We ran DFT (r2SCAN) on an O atom (bonded to 1 In and 3 Zn; to 1 In and 2 Zn without the defect; 3.52 Å from the defect) at an O vacancy (charge +2; the missing O was bonded to 2 In and 2 Zn; nearest metals In at 2.4 Å, In at 2.4 Å, Zn at 2.5 Å, Zn at 2.5 Å and Zn at 2.8 Å) in amorphous ternary oxide containing indium and zinc in a mole ratio of 1 to 2 (remark: such values missed their lab check; a learned potential made the glass; includes a lasting rearrangement of the glass) and found that its ¹⁷O quadrupolar coupling constant C_Q is 4.01 MHz and its EFG asymmetry parameter η is 0.30. We ran HSE06 on r2SCAN geometries on an O atom (bonded to 2 In, 1 Ga and 1 Zn; 3.18 Å from the defect) at an O vacancy with one H 6.8 Å away (charge +1; as H on metal; the missing O was bonded to 2 In, 1 Ga and 1 Zn; the metals nearest to the vacant site are Zn at 1.9 Å, In at 1.9 Å, Ga at 2.3 Å, In at 2.5 Å and In at 3.4 Å) in amorphous 3:2:1 indium-gallium-zinc oxide (remark: such values missed their lab check; a learned potential made the glass; includes a lasting rearrangement of the glass) and found that its ¹⁷O quadrupolar coupling constant C_Q is 2.93 MHz. We ran LAK on r2SCAN geometries on an O atom (bonded to 3 In; 2.85 Å from the defect) at an O vacancy with one H 2.1 Å away (charge -1; as H on metal; the missing O was bonded to 3 In and 1 Zn; the metals nearest to the vacant site are In at 1.6 Å, In at 1.8 Å, Zn at 2.4 Å, In at 2.8 Å and In at 3.5 Å) in amorphous 10:1:1 indium-gallium-zinc oxide (remark: such values missed their lab check; a learned potential made the glass; it may ionize in a larger cell; metals trap two of the electrons, and in HSE06 such forms are almost never as stable as charge +1) and found that its ¹⁷O quadrupolar coupling constant C_Q is 2.56 MHz. When an O atom (bonded to 2 Ga and 1 Zn; 3.15 Å from the defect) at an O vacancy (charge 0; the missing O was bonded to 1 In, 1 Ga and 1 Zn; nearest metals Ga at 1.7 Å, Zn at 1.7 Å, In at 2.9 Å, Ga at 3.1 Å and Ga at 3.2 Å) in amorphous 1:2:1 indium-gallium-zinc oxide is calculated with LAK on r2SCAN geometries (remark: such values missed their lab check; a learned potential made the glass; includes a lasting rearrangement of the glass), the ¹⁷O quadrupolar coupling constant C_Q is 4.99 MHz. We ran HSE06 on r2SCAN geometries on an O atom (bonded to 2 In, 1 Ga and 1 Zn; 2.57 Å from the defect) at interstitial H (charge -1; as H on metal; nearest metals In at 1.8 Å, Zn at 1.9 Å, Ga at 2.3 Å, In at 2.6 Å and In at 3.5 Å) in amorphous 2:3:1 indium-gallium-zinc oxide (remark: such values missed their lab check; a learned potential made the glass; usually not the lowest form at this charge; includes a lasting rearrangement of the glass) and found that its ¹⁷O quadrupolar coupling constant C_Q is -2.04 MHz. When an O atom (bonded to 1 In and 2 Zn at 1.86 to 2.09 Å) in amorphous 2:1:3 indium-gallium-zinc oxide (quenched sample no. 3, free of defects) is calculated with r2SCAN with semicore states (remark: such values missed their lab check; a learned potential made the glass), the ¹⁷O quadrupolar coupling constant C_Q is 3.76 MHz. When an O atom (bonded to 1 Ga and 2 Zn; 3.84 Å from the defect) at an O vacancy (charge 0; the missing O was bonded to 4 Zn; nearest metals Zn at 1.7 Å, Zn at 1.8 Å, Zn at 2.0 Å, Zn at 3.1 Å and Zn at 3.3 Å) in amorphous Ga-Zn oxide (Ga:Zn = 1:2) is calculated with DFT (r2SCAN) (remark: such values missed their lab check; a learned potential made the glass), the ¹⁷O quadrupolar coupling constant C_Q is 4.78 MHz and the EFG asymmetry parameter η is 0.41. We ran LAK on r2SCAN geometries on an O atom (bonded to 3 Ga; to 1 In and 2 Ga without the defect; 3.83 Å from the defect) at an O vacancy holding one H (charge -1; as H on metal; the missing O was bonded to 1 In and 2 Ga; nearest metals In at 1.8 Å, Ga at 2.0 Å, Ga at 2.2 Å, Ga at 3.3 Å and Ga at 3.5 Å) in amorphous In-Ga oxide (In:Ga = 1:5) (remark: such values missed their lab check; a learned potential made the glass; metals trap two of the electrons, and in HSE06 such forms are almost never as stable as charge +1) and found that its ¹⁷O quadrupolar coupling constant C_Q is 5.13 MHz. When an O atom (bonded to 1 In and 3 Zn; to 1 In and 2 Zn without the defect; 3.09 Å from the defect) at an O vacancy holding one H (charge +1; as H on metal; the missing O was bonded to 1 In and 3 Zn; nearest metals In at 1.8 Å, Zn at 2.1 Å, Zn at 2.3 Å, Zn at 3.1 Å and Zn at 3.3 Å) in amorphous ternary oxide containing indium and zinc in a mole ratio of 1 to 1 is calculated with LAK on r2SCAN geometries (remark: such values missed their lab check; a learned potential made the glass; includes a lasting rearrangement of the glass), the ¹⁷O quadrupolar coupling constant C_Q is -3.29 MHz. When an O atom (bonded to 2 Ga and 1 Zn; 2.76 Å from the defect) at an O vacancy (charge 0; the missing O was bonded to 3 Ga; nearest metals Ga at 1.4 Å, Ga at 2.2 Å, Ga at 2.8 Å, Zn at 3.3 Å and Ga at 3.3 Å) in amorphous ternary oxide containing gallium and zinc in a mole ratio of 2 to 1 is calculated with LAK on r2SCAN geometries (remark: such values missed their lab check; a learned potential made the glass), the ¹⁷O quadrupolar coupling constant C_Q is 5.90 MHz. When an O atom (bonded to 3 Ga; 2.92 Å from the defect) at an O vacancy holding one H (charge -1; as H on metal; the missing O was bonded to 2 In and 2 Ga; nearest metals In at 1.9 Å, Ga at 1.9 Å, Ga at 2.1 Å, In at 2.6 Å and Ga at 3.5 Å) in amorphous In-Ga oxide (In:Ga = 2:1) is calculated with LAK on r2SCAN geometries (remark: such values missed their lab check; a learned potential made the glass; metals trap two of the electrons, and in HSE06 such forms are almost never as stable as charge +1), the ¹⁷O quadrupolar coupling constant C_Q is 6.65 MHz. When an O atom (bonded to 1 In and 3 Zn at 1.97 to 2.18 Å) in amorphous ternary oxide containing indium and zinc in a mole ratio of 1 to 3 (quenched sample no. 7, free of defects) is calculated with LAK on r2SCAN geometries (remark: such values missed their lab check; a learned potential made the glass), the ¹⁷O quadrupolar coupling constant C_Q is 3.37 MHz. We ran LAK on r2SCAN geometries on an O atom (bonded to 1 In and 2 Ga at 1.85 to 2.09 Å) in amorphous 1:4:1 indium-gallium-zinc oxide (quenched sample no. 8, free of defects) (remark: such values missed their lab check; a learned potential made the glass) and found that its ¹⁷O quadrupolar coupling constant C_Q is 5.16 MHz. We ran DFT (r2SCAN) on an O atom (neighbours Ga at 1.95 Å (which has 5 O), Ga at 1.99 Å (6 O), In at 2.13 Å (6 O), Ga at 2.34 Å (5 O); 2.4 Å from the defect) at interstitial H (charge -1; as H on metal; nearest metals Ga at 1.7 Å, Ga at 1.9 Å, In at 3.3 Å, Ga at 3.4 Å and Ga at 3.4 Å) in amorphous ternary oxide containing indium and gallium in a mole ratio of 1 to 2 (remark: such values missed their lab check; a learned potential made the glass; usually not the lowest form at this charge) and found that its ¹⁷O quadrupolar coupling constant C_Q is 1.69 MHz and its EFG asymmetry parameter η is 0.56. We ran r2SCAN with semicore states on an O atom (bonded to 3 Zn at 1.88 to 1.94 Å) in amorphous ternary oxide containing indium and zinc in a mole ratio of 1 to 5 (quenched sample no. 6, free of defects) (remark: such values missed their lab check; a learned potential made the glass; the sign means little, as η is near 1) and found that its ¹⁷O quadrupolar coupling constant C_Q is -2.74 MHz. When an O atom (bonded to 2 Ga and 1 Zn; 3.72 Å from the defect) at an O vacancy (charge +2; the missing O was bonded to 1 Ga and 2 Zn; nearest metals Zn at 2.5 Å, Zn at 2.5 Å, Ga at 2.8 Å, Ga at 3.1 Å and Ga at 3.4 Å) in amorphous ternary oxide containing gallium and zinc in a mole ratio of 1 to 1 is calculated with LAK on r2SCAN geometries (remark: such values missed their lab check; a learned potential made the glass; includes a lasting rearrangement of the glass), the ¹⁷O quadrupolar coupling constant C_Q is 5.09 MHz.